DFT results

monoclinic ordered In0.25Al0.75Sb (010) (space group Cm, No. 8), 8.9 Å thick | HSE12 | conduction band minimum below the vacuum level: 3.8 eV
hexagonal BaGeAs (11-20) (space group P-6m2, No. 187), 4.6 Å thick | r²SCAN+SOC | DOS within ~0.2 eV of E_F: 0.396 states/eV per atom
tetragonal Ni2ZrHfGe4 (space group P4mm, No. 99), Pt-for-Ni substitution, 1-in-8 replacement | PET-OMat-S (machine-learned potential) | substitution energy: 0.0 eV
orthorhombic Al5GaN6 (space group Amm2, No. 38), neutral N-site vacancy (site 5 of 6), 48-atom simulation cell, with respect to the elemental phases | SCAN+rVV10 (remark: doubtful: it includes the strain energy of another functional's geometry) | ΔE_f: 6.1 eV
Ga2Al4N5As (space group Cm), neutral Al-on-Ga antisite (next to 4 N), 24-atom cell, from the pure elements | DFT-r2SCAN | ΔE_f: -1.8 eV
trigonal Ti2HfCr3N6 (space group P3m1, No. 156), neutral N-site vacancy (site 2 of 6), 48-atom simulation cell, with respect to the elemental phases | DFT-HSE06 (remark: doubtful: it includes the strain energy of another functional's geometry) | ΔE_f: 3.2 eV
Y5Cu4Ga (space group P4/mmm), (110) surface, 7.3 Å film | DFT-HSE06 | work function φ: 3.3 eV
cubic Co2MnGe (space group Fm-3m, No. 225), Ag-for-Mn substitution, 1-in-8 replacement | DFT-r2SCAN (remark: doubtful: the cells may be in different spin or electronic states, so their differences needn't come from the stated change) | a: 5.727 Å | avg. dopant–NN distance (8 neighbors): 2.496 Å | ΔV_atom/V_atom: 2.212 %
tetragonal Al7Ba2Ge (space group P-4m2, No. 115), Pb-for-Al substitution (site 3 of 5), 1-in-28 replacement | DFT-PBEsol | DOS within ~0.4 eV of E_F: 0.297 states/eV per atom
A15 PtNb3 | DFT-r2SCAN | a: 5.171 Å; vs expt.: a = 5.155 Å (A15)
orthorhombic Ni3Rh3Nb2 (space group Pmmm, No. 47) | DFT-PBEsol | DOS within ~0.4 eV of E_F: 0.625 states/eV per atom
tetragonal Al5CoTaTi3 (space group P4mm, No. 99), neutral Ta-site vacancy, 40-atom supercell | DFT-PBEsol (remark: doubtful) | total spin magnetic moment of the cell: 0.390 Bohr magnetons
trigonal Mg2B (space group P-3m1, No. 164), C-for-B substitution, 1-in-18 replacement | DFT-PBEsol | substitution energy: 0.7 eV
RuY2Ca, slab cut parallel to the (110) plane, slab thickness of about 10 Å, indexed in the ordered cell, Ca atoms nearest the surface replaced with Ba | rev-vdW-DF2 | DOS within ~0.2 eV of E_F: 1.066 states/eV per atom
A15 Nb3Ge, vanadium-for-Ge substitution, 1-in-8 replacement | MS-PBEl | DOS within ~0.4 eV of E_F: 0.974 states/eV per atom
orthorhombic GaPdY (001) (space group Pnma, No. 62), 11.3 Å thick | DFT-HSE06 | DOS within ~0.2 eV of E_F: 0.516 states/eV per atom
orthorhombic TiSc2SrO6 (space group Pmn2_1, No. 31) | PBEsol+DMFT | largest screened d-shell local moment in the paramagnetic phase: 0.000 Bohr magnetons | maximum instantaneous local moment of a d shell: 1.164 Bohr magnetons
rhombohedral Hf2Al2Ti2C5 (space group R-3m, No. 166), neutral Hf-on-Al antisite defect, 33-atom simulation cell, with respect to the elemental phases | SevenNet-0 (machine-learned potential) | ΔE_f: -0.1 eV
TaSnS2Se2 (space group P-3m1) | r²SCAN+D3(BJ) | a: 3.581 Å | unit cell dimension c: 12.14 Å
tetragonal ordered Hg0.75Zn0.25Se (100) (space group I-42m, No. 121), 6.0 Å thick | DFT-r2SCAN | conduction band minimum below the vacuum level: 4.7 eV
monoclinic WBaO4 (space group P2_1/m, No. 11), N-for-O substitution (site 2 of 3), 1-in-16 replacement | DD-r²SCANH (remark: doubtful) | calculated maximum gap around the Fermi energy: 2.484 eV
monoclinic SiP2O7 (space group P2_1/c, No. 14), neutral native O interstitial, 40-atom supercell | DFT-HSE06 | largest displacement of a host atom: 0.811 Å
Ti2Ta5 (space group I4/mmm), neutral Ti vacancy, 35-atom cell, Ta-rich | DFT-PBEsol (remark: doubtful: the cell's symmetry or starting geometry may have kept it from a lower structure) | ΔE_f: 1.6 eV
Pb5S2SeTe2 (space group C2/m), (010) surface, 6.5 Å film | DFT (LDA) (remark: doubtful: the gap is so narrow that the bands may be crossed or inverted) | calculated band gap: 0.1 eV